o-HfO<sub>2</sub> (Pca2<sub>1</sub>), native oxygen interstitial next to hydrogen at an interstitial site, charge 0, spin 1/2, about C1 symmetry, nucleus: Hf with 8 O at 2.09 to 2.58 Å, 2.12 Å from the atom with the most spin by r²SCAN on HSE06 geometries (remark: this charge is never the stable one; the electron may be partly the host's own; the isotropic part lacks core polarization) → isotropic hyperfine coupling constant of ¹⁷⁷Hf -13.0 MHz, b(¹⁷⁷Hf) in A∥ = a + 2b 0.58 MHz